## ordered ZnSi0.5Ge0.5N2 in Pc, (001) biaxial strain, ε = -2%
HSE06@PBE results
calculated bandgap: 4.43 eV